Q: What does rev-vdW-DF2 give for RuF adsorbed on Ru(0001) precovered with 7.9 SiF per nm² (1.02 nm² cell) (remark: the layer rearranges into a lower form than its reference; the search may have missed a lower arrangement of the layer)?
A: The Bader net charge Q_ads is -0.68 e, the work-function difference between the surface with and without the adsorbate is 0.31 eV and the highest unscaled harmonic adsorbate frequency ω_max is 589 1/cm.